First-principles data

Heusler TiRu2Al (Fm-3m), Mn substituting for Ti, 1 in 8 by vdW-DF-cx → net spin moment of the cell 2.153 μB, largest spin moment on one atom 2.433 μB
Ga4As3P (P-43m), neutral Ga-on-P antisite, 32-atom cell by PBEsol (remark: doubtful: the moment doesn't fit the electron count, so bands are partly filled on this k-mesh) → net spin moment of the cell 0.888 μB, largest spin moment on one atom 0.121 μB
alpha-KHF2 (I4/mcm), O substituting for F, 1 in 16 by PBEsol → net spin moment of the cell 1 μB, largest spin moment on one atom 0.368 μB
GdYPt2Bi2 (R3m), Zr substituting for Y, 1 in 4 by PBEsol (remark: doubtful) → net spin moment of the cell 27.7 μB, largest spin moment on one atom 6.786 μB
beta-Si3N4 (P63/m), neutral Si vacancy, 28-atom cell by PBE+D3 → net spin moment of the cell 3.976 μB, largest spin moment on one atom 0.999 μB
TiSn2S4Se2 (#164), neutral vacant titanium site, 36-atom cell by LDA (remark: doubtful: the moment doesn't fit the electron count, so bands are partly filled on this k-mesh) → net spin moment of the cell 1.033 μB, largest spin moment on one atom 0.193 μB
NaLiAsPN4 (I-4), neutral Li vacancy, 32-atom cell by AM05 (remark: doubtful: the moment doesn't fit the electron count, so bands are partly filled on this k-mesh) → net spin moment of the cell 0.896 μB, largest spin moment on one atom 0.083 μB
In2Mn2O7 (Fd-3m), neutral Mn-on-In antisite, 44-atom cell by PBE → net spin moment of the cell 28 μB, largest spin moment on one atom 3.901 μB
LuScSi2O7 (#5), antimony at the silicon position, 1 in 8 by LDA → net spin moment of the cell 1 μB, largest spin moment on one atom 0.214 μB
CsCu2I3 (#63), selenium at the iodine position (5-fold site), 1 in 12 by PBE → net spin moment of the cell 1 μB, largest spin moment on one atom 0.167 μB
CaCu5-type lanthanum pentanickel, neutral vacant lanthanum site, 36-atom cell by PW91 (remark: doubtful) → net spin moment of the cell 9.369 μB
GeBrI (#156), neutral vacant bromine site, 27-atom cell by LDA (remark: doubtful) → net spin moment of the cell 0.250 μB, largest spin moment on one atom 0.014 μB